Calculated properties

triclinic TlAg₂SnCl₈ [P1̄] by r²SCAN+rVV10 → mean Bader basin volume (Tl) 25.9 Å³, mean Bader basin volume (Ag) 20.2 Å³, mean Bader basin volume (Sn) 12.7 Å³, mean Bader basin volume (Cl) 28.8 Å³
tetragonal La₂Ni₂In [P4/mbm] by DFT (r2SCAN) → shear modulus 27.1 GPa, Young's modulus 71.7 GPa, Poisson ratio 0.32, density 7.51 g/cm³, hydrostatic bulk modulus 66.8 GPa, universal anisotropy index 0.62
TbTl3 [Pm-3m] by DFT (r2SCAN) → colour CIELAB (L*) 88, colour CIELAB (a*) 0.00, colour CIELAB (b*) 6, colour CIELAB (C*) 6
orthorhombic LiNd₂HO₃ [Immm] by DFT (r2SCAN) → bulk modulus 146 GPa